r2SCAN gives O7P2V (P-1) (remark: the magnetic order is undecided) a largest local moment of 0.80 μ_B, a saturation magnetisation μ_0M_s of 0.09 T and an E(lowest non-FM order) − E(FM) of 0.0 meV per magnetic atom.
r2SCAN predicts that palladium(IV) oxide (Pnma) has a shear modulus G of 66 GPa and an E-modulus of 171 GPa.
r²SCAN+rVV10 predicts that In7MoSb16Sn4Zn4 (P-4) has a net spin moment of 0.09 Bohr magnetons per atom.
derived from HSE06, and from the study of a defect (r²SCAN, against HSE06's band edges, with one trapped carrier's self-interaction removed) gives Li on Mg's site in chalcopyrite MgSiAs2 (I-42d) a ΔE between dopant acceptor level E_A and nearest band edge of 0.04 eV.
the study of a defect (r²SCAN, against HSE06's band edges) gives phosphorus incorporated on the sulfur sublattice in chalcopyrite silver thioaluminate a formation energy of the defect with the Fermi level at mid-gap, under growth conditions that favour it of 1.15 eV.
r2SCAN predicts that In3TaO7 (P-1) has a volume of 12.3 A^3/atom.
r²SCAN+rVV10 gives the (010) surface of GaAlSe3 (Cmc21) an E_surf of 0.14 J m⁻².
DD-r²SCANH with spin-orbit coupling predicts that Ba2BrP7 (P2_1/m) has a DD-r2SCANH minimum direct gap minus fundamental gap of 0.37 eV.